Computed values

| Compound | Symmetry | Method | Remark | Energy of mixing from K2PdSe2 and K2PdTe2 in the Immm structure [meV/atom] |
|---|---|---|---|---|
| Pd2K4Te3Se | Cm | WC | doubtful: it includes the strain energy of another functional's geometry | 9.310 |